Calculated properties

Task: estimate the GGA-PBEsol result for copper germanium telluride (Cu₂GeTe₃) in Imm2, no. 44.
Answer: E_form -0.07 eV/atom
In the lab, Cu2GeTe3 (phase not stated) shows a formation enthalpy of -92 kJ/mol, or -0.159 eV/atom (298 K, EMF).

Q: What does PET-OMat-S+D3(BJ) (machine-learned potential) give for a sheet of BiSbS3 in R3m (1 layer)?
A: The E_form is -0.35 eV/atom.